DFT results

At the r2SCAN level, Mo₂GeB [P6₃/mmc] shows a B 2p PDOS per atom integrated over occupied states of 2.3 and a centre of gravity of the occupied B 2p states with respect to the Fermi energy of -4.23 eV.